Calculated properties

1. orthorhombic WRuB (Pnma): DFT-r2SCAN interband part of Im ε(ω) at a photon energy of 3 eV 25, interband part of Im ε(ω) at a photon energy of 5 eV 14
2. LaNiCuZn (R3m): DFT-r2SCAN electric field gradient Vzz at La -6.68 ×10²¹ V/m², asymmetry parameter η of the La EFG tensor 0.00, magnitude of the La quadrupole coupling constant 33.3 MHz, frequency of the uppermost La NQR line 7.13 MHz, electric field gradient Vzz at Ni 6.08 ×10²¹ V/m², asymmetry parameter η of the Ni EFG tensor 0.00